Calculated properties

LaPt3Ga2 (P6/mmm), +3% (0001) biaxial strain, out-of-plane dimension fixed
functional: r2SCAN+rVV10
density of states within about 0.2 eV of the Fermi level: 0.367 states/eV per atom
energy relative to the unstrained cell: 33.82 meV/atom
mean in-plane stress, positive in tension: 9.255 GPa

MnBiTe3 (C2/m), [001], [010] shear strain component = +1.5%
functional: DFT-LDA
remark: doubtful
density of states within about 0.2 eV of the Fermi level: 0.250 states/eV per atom